Tl9Sb2AsS9 (space group P3m1), +3% biaxial strain in the (11-20) plane
functional: HSE06@PBE
calculated band gap: 2.22 eV

orthorhombic cesium lead tribromide (space group Pnma)
functional: PBE0@PBE
calculated band gap: 4.45 eV